amorphous In-Ga-Zn oxide (In:Ga:Zn = 10:1:1), O atom (bonded to 2 Ga and 1 Zn at 1.85 to 2.01 Å), defect-free, quenched sample 2 / HSE06 on r2SCAN geometries (remark: such values missed their lab check; a learned potential made the glass) / ¹⁷O quadrupolar coupling constant C_Q: 4.42 MHz
aqueous Ga(OH)2(H2O)-OGa(OH)2(H2O) + OH⁻ reaction (Ga–O cleavage, Ga2O3 cluster model), 1 M etchant, +3 explicit H2O, hydrolytic cleavage / B3LYP-D4/C-PCM (remark: this method missed its lab check; the metal has fewer neighbors than in many solids, so may react far more easily than its film; the metal may hold too few waters; ωB97M-V's barriers on metals are below measured ones; forms with a further bridge, which can be much lower, were left out) / free energy rise between the two structures that determine the ωB97M-V barrier (25 °C): 31.6 kJ/mol
amorphous SiO2 of low density, one Ar atom / transition-state theory on PBE0-D3(BJ) on r2SCAN+rVV10 geometries (remark: not checked against measurements; the glass is a bond-switching model; uncertain by an order of magnitude or more; a real film may be far more permeable; in some cells the top is approximate, as no saddle converged) / log10 P (P in mol m⁻¹ s⁻¹ Pa⁻¹, dilute gas, 25 °C, median of 5 cells): -14.8 / log10 P (P in mol m⁻¹ s⁻¹ Pa⁻¹, dilute gas, 200 °C, median of 5 cells): -14.4 / log10 P (P in mol m⁻¹ s⁻¹ Pa⁻¹, dilute gas, 400 °C, median of 5 cells): -14.2 / log10 P (P in mol m⁻¹ s⁻¹ Pa⁻¹, dilute gas, 900 °C, median of 5 cells): -13.9
monoclinic ZrO2 (P21/c), epitaxially strained to the (111) plane of the polar phase at +1% biaxial strain, in its own lowest-energy orientation / r2SCAN+rVV10 / mean atomic charge of Zr from Bader analysis: 2.68 e / mean atomic charge of O from Bader analysis: -1.34 e